Computed values

Calculations on ordered Hg1.5Cd1.5Sb2 (space group P-42m) (under 6 GPa) with HSE06 yield a computed energy gap of 0.00 eV.